Computed values

[DFT-PBE] lead zirconate (P4mm), ε_biax = +1.5% in the (100) plane, all other strains zero: ΔE vs. the undeformed cell = 4.509 meV per atom, mean biaxial stress (tension positive) = 3.395 GPa
[PET-OMat-S (machine-learned potential)] V3Mn3Sn2 (P-6m2), ε_biax = +1.6% in the (0001) plane, all other strains zero: ΔE vs. the undeformed cell = 4.985 meV per atom, mean biaxial stress (tension positive) = 3.271 GPa
[SevenNet-0 (machine-learned potential)] alpha-gallium arsenate, uniaxially strained by -2.4% along [11-20]: ΔE vs. the undeformed cell = 1.148 meV per atom, axial stress under uniaxial loading (tensile positive) = -1.064 GPa
[DFT (r2SCAN)] rutile-type zirconia, (100) in-plane biaxial strain of +1.2%: ΔE vs. the undeformed cell = 3.304 meV per atom, mean biaxial stress (tension positive) = 3.526 GPa
[PET-MAD-S 1.6 (machine-learned potential)] SrCaSi (Pnma), +2% biaxial strain in the (001) plane, other dimensions held: ΔE vs. the undeformed cell = 6.286 meV per atom, mean biaxial stress (tension positive) = 1.590 GPa
[PET-MAD-S 1.6 (machine-learned potential)] WMoO6 (P21), -1% biaxial strain in the (001) plane: ΔE vs. the undeformed cell = 2.061 meV per atom, mean biaxial stress (tension positive) = 0.497 GPa
[SevenNet-0 (machine-learned potential)] beta′-MgAg, (111) in-plane biaxial strain of +1.5%: ΔE vs. the undeformed cell = 2.564 meV per atom, mean biaxial stress (tension positive) = 1.440 GPa
[DFT-PBEsol] Zn2SeTe (P3m1), applied [1-100]–[0001] shear of +3%: ΔE vs. the undeformed cell = 1.464 meV per atom, shear component of the stress tensor = 0.617 GPa
[DFT (r2SCAN)] rhombohedral Sb (R-3m), +1.2% biaxial strain in the (0001) plane: ΔE vs. the undeformed cell = 2.858 meV per atom, mean biaxial stress (tension positive) = 1.174 GPa
[PET-MAD-S 1.6 (machine-learned potential)] WTiO4 (Cmmm), +2% uniaxial strain along [001]: ΔE vs. the undeformed cell = 3.637 meV per atom, axial stress under uniaxial loading (tensile positive) = 5.128 GPa
[MACE-MPA-0 (machine-learned potential)] Sn3CGe2 (I-4m2), (001) in-plane biaxial strain of +1.5%: ΔE vs. the undeformed cell = 2.882 meV per atom, mean biaxial stress (tension positive) = 1.250 GPa
[PET-OMat-S (machine-learned potential)] GeSi3 (P3m1), (10-10) in-plane biaxial strain of +1%: ΔE vs. the undeformed cell = 2.246 meV per atom, mean biaxial stress (tension positive) = 1.718 GPa
[PET-MAD-S 1.6 (machine-learned potential)] NiAs-type PtPb, (10-10) in-plane biaxial strain of -0.5%: ΔE vs. the undeformed cell = 0.589 meV per atom, mean biaxial stress (tension positive) = -0.796 GPa
[DFT (r2SCAN)] Na5Cl4Br (R-3m), (0001) in-plane biaxial strain of -2.25%: ΔE vs. the undeformed cell = 4.507 meV per atom, mean biaxial stress (tension positive) = -1.298 GPa
[optB88-vdW] In3GaTe4 (I422), -2.4% [001] uniaxial strain, lateral dimensions fixed: ΔE vs. the undeformed cell = 3.525 meV per atom, axial stress under uniaxial loading (tensile positive) = -1.453 GPa
[EAM (force field)] NiCu4 (C2/m), -1.5% biaxial strain in the (001) plane: ΔE vs. the undeformed cell = 3.449 meV per atom, mean biaxial stress (tension positive) = -3.263 GPa
[PET-OMat-S (machine-learned potential)] ZrNbN2 (P-6m2), +3% uniaxial strain along [11-20]: ΔE vs. the undeformed cell = 12.46 meV per atom, axial stress under uniaxial loading (tensile positive) = 11.54 GPa
[DFT (r2SCAN)] Li5PS4Cl2 (Amm2), (001) in-plane biaxial strain of +1%: ΔE vs. the undeformed cell = 0.653 meV per atom, mean biaxial stress (tension positive) = 0.695 GPa
[DFT (r2SCAN)] BaSrHf2O6 (P4/mmm), applied [001]–[110] shear of +2.25%: ΔE vs. the undeformed cell = 2.105 meV per atom, shear component of the stress tensor = 2.120 GPa
[PET-OMat-S (machine-learned potential)] Mo5B6 (Cmmm), (010) in-plane biaxial strain of +2%: ΔE vs. the undeformed cell = 12.14 meV per atom, mean biaxial stress (tension positive) = 10.04 GPa
[DFT (r2SCAN)] CuAu-I ordered InGaAs2, (001) in-plane biaxial strain of +0.8%: ΔE vs. the undeformed cell = 1.002 meV per atom, mean biaxial stress (tension positive) = 0.763 GPa
[GFN1-xTB (tight binding)] AlB4N4P (R3m), (0001) in-plane biaxial strain of +1.5%: ΔE vs. the undeformed cell = 4.928 meV per atom, mean biaxial stress (tension positive) = 6.614 GPa
[rigid-ion Morse (force field)] MgZn5O6 (R3), (0001) in-plane biaxial strain of +1%: ΔE vs. the undeformed cell = 1.189 meV per atom, mean biaxial stress (tension positive) = 1.601 GPa
[MACE-MPA-0 (machine-learned potential)] TiVO4 (Pmc2_1), (001) in-plane biaxial strain of +2%: ΔE vs. the undeformed cell = 3.425 meV per atom, mean biaxial stress (tension positive) = 2.521 GPa